Computed values

Compound & System & Theory & Remark & Position of the +3/+2 defect level above the bixbyite In$_{2}$O$_{3}$ valence band maximum [eV] \\
\hline
W_In near the a-Al$_{2}$O$_{3}$/bixbyite In$_{2}$O$_{3}$(001) interface & 0.9 Å from interface 1, on the bixbyite In$_{2}$O$_{3}$ side & TASK & one site in one model; the same calculation in HSE06 missed its lab check & 2.04 \\